the reactant complex of the gas-phase protolysis Nb(CH3)3Cl2 + CH3OH → Nb(CH3O)(CH3)2Cl2 + CH4, singlet by PW6B95-D3(BJ)//ωB97X-D3(BJ) (remark: not checked against measurements) => 298 K enthalpy referenced to the isolated reactants -24.2 kJ mol⁻¹
the gas-phase oxidative addition Rh(hfac)(CO) + HCl → RhH(hfac)Cl(CO), hfac: hexafluoroacetylacetonate by ωB97M-V//ωB97X-D3(BJ) => Eckart tunnelling correction κ for the highest-energy TS at 100 °C 1, Eckart tunnelling correction κ for the highest-energy TS at 200 °C 1, Eckart tunnelling correction κ for the highest-energy TS at 300 °C 1, Eckart tunnelling correction κ for the highest-energy TS at 400 °C 1
HCHO* on Al/Ru-terminated RuAl(110) by RPBE//rev-vdW-DF2 (remark: the same calculation in rev-vdW-DF2 missed its lab check) => E_ad (negative = bound) -0.90 eV, formation energy taking CH4(g), H2O(g) and H2(g) as reference states 1.47 eV
reaction NiCp(NO)* → Ni(NO)* + (Cp)* on Ni-terminated δ-Ni2Si(100) (axes b < a < c) precovered with 3.8 Cl per nm², in-plane cell area 1.05 nm² by harmonic transition-state theory on RPBE//rev-vdW-DF2 (remark: the barrier may be too high, as the path starts above the reactants' lowest state; the layer rearranges into a higher form than its reference, and a lower one may exist; may be too fast, as any rise to the separated fragments isn't counted) => decadic logarithm of the reactive sticking coefficient at 300 °C in the absence of blocking by the layer -8.9
NiAl in Pm-3m, randomly placed F atoms on Ni sites, 2.8 per 100 lattice sites, or 6% of the Ni sites by DFT-PBEsol (remark: many defects may have changed form on relaxing) => typical spacing from one fluorine atom to the closest other fluorine atom 4.97 Å, typical interatomic distance from fluorine to the closest nickel atom 2.62 Å, typical interatomic distance from fluorine to the closest aluminum atom 1.95 Å, typical spacing from one nickel atom to the closest other nickel atom 2.81 Å, typical interatomic distance from nickel to the closest aluminum atom 2.45 Å, typical spacing from one aluminum atom to the closest other aluminum atom 2.83 Å
gaseous Si(OH)(OMe)3, name: hydroxytrimethoxysilane by CCSD(T)//ωB97X-D3(BJ) (remark: not checked against measurements) => IP_vert 10.78 eV, adiabatic ionization energy 9.88 eV
decomposition of surface-bound IrCl(CO)3 to surface-bound Ir(CO)3 and Cl on Ir(111) with 7.8 coadsorbed O atoms per nm², in-plane cell area 1.03 nm² by optB88-vdW//rev-vdW-DF2 (remark: the same calculation in rev-vdW-DF2 missed its lab check on clean surfaces' barriers) => activation energy from the adsorbed reactant 0.79 eV, E_TS relative to the gas-phase reactant -1.08 eV, ΔE_TS relative to the clean surface (gas-phase reference for both) 2.00 eV
bilayer GaSe (parallel, AbbA BccB stacking), with -4% biaxial strain applied, stacking notation starts at the bottom, capitals mark anions by r2SCAN+rVV10 (remark: not checked against measurements) => interlayer distance between facing atomic planes 3.370 Å, change in electrostatic potential from the bottom vacuum to the top vacuum -15.4 mV, ω_shear (rigid layers) 11.9 cm⁻¹, interlayer breathing mode frequency in the rigid-layer approximation 23.8 cm⁻¹, atom-averaged electrostatic potential of the upper layer minus that of the lower layer -15.6 mV, electron transfer from the bottom layer to the top layer 0.48 ×10¹² cm⁻²
hydroxylated ZnO (wurtzite) (0001), 5.6 bridging OH/nm^2, reaction OH* + HCOOH → O2CH* + H2O (surface group's replacement), A = 1.08 nm² per surface cell by r2SCAN+rVV10 (remark: the polar slab has an unscreened field; the product isn't quite the equation's) => d_Zn-O (new bond, final state) 1.99 Å
4H-SiC in P6_3mc, N-vacancy pair (N_C–V_C), hk configuration on C sites, total magnetic moment 1 μ_B for q = 0 and 0 μ_B for q = -1 by DFT-HSE06 (remark: such energies were too low in their lab check) => vertical photoluminescence energy for electron capture at charge 0 0.53 eV, vertical defect-to-conduction-band transition energy, initial charge -1 1.51 eV, vertical emission energy for radiative hole capture at charge state -1 1.63 eV, vertical optical ionization energy, hole to the valence band, initial charge state 0 2.61 eV
distorted, bare (100) slab of cubic TaN, N atom (bonded to 2 C and Ta, and to Ta of the surface; N-C 1.47 Å, N-Ta 2.27 Å, N-surface Ta 2.33 Å) of intact adsorbed Ta(NMe2)5, coverage 0.65 × 10¹⁴ cm⁻² by PBEsol ΔSCF on r2SCAN+rVV10 geometries (remark: its lab check passed, but had no case like this; the thin slab distorts; the surface is metastable, as it has a lower form; partly dissociated, with a bond stretched by over 18%; the slab is probably too thin, so it may be 0.4 eV off) => N 1s core-level binding energy (CLBE, Fermi-level reference, aligned to one measured peak) 399.33 eV, N 1s binding energy shift relative to the substrate peak 0.69 eV
MgO in Fm-3m, Al on Mg's site next to interstitial H, charge +1, spin 1/2, about Cs symmetry, nucleus: Mg with 1 H at 1.91 Å and 6 O at 2.08 to 2.18 Å, 1.91 Å from the atom with the most spin by DFT-HSE06 (remark: this charge is never the stable one; the isotropic part lacks core polarization) => ²⁵Mg HFC principal component A_ii (smallest in magnitude) 2.35 MHz, intermediate-magnitude principal value of the ²⁵Mg hyperfine tensor 3.81 MHz, ²⁵Mg HFC principal component A_ii (largest in magnitude) 3.82 MHz